DFT results

In$_2$SeS (R3m), free-standing 2D crystal, number of layers: 4 | PBE+D3(BJ) (remark: doubtful) | ionization potential: 5.9 eV
Ga2Al2P3As (Cm), (010) surface, 5.9 Å film | WC | ionization potential: 5.5 eV